Computed values

the (110) Ta₅W₃ surface (P4/mmm) (11.4 Å film) was studied in r²SCAN+SOC, where its WF equals 4.86 eV.

Within r2SCAN, the (110) TiNi₃Zn₂ surface (P4/mmm) (5.8 Å film) is found to have a WF of 4.40 eV.

A slab model of the (11-20) surface of NiSn (about 14 Å thick) was studied in r2SCAN, where its WF equals 4.58 eV.

Within HSE06, the (100) CaFeNiSi₂ surface (I-4m2) (7.7 Å film) is found to have a WF of 3.99 eV.

Within N12, the (110) Fe₂Ni₃Cu surface (P4/mmm) (5.3 Å film) is found to have a WF of 4.37 eV.

A slab model of the (001) surface of Sc₂TaNbGe₂ (about 15 Å thick, with Ti for the outermost Sc) was studied in r2SCAN (remark: doubtful), where its WF equals 3.53 eV.

Within vdW-DF3-opt2, a 2D sheet of PdTaF₆ (C2/m) (2 layers) is found to have a WF of 6.36 eV.

Within r2SCAN, the (010) surface of Fe2Pd6Au (Fmmm) (11.4 Å film) is found to have a WF of 4.73 eV.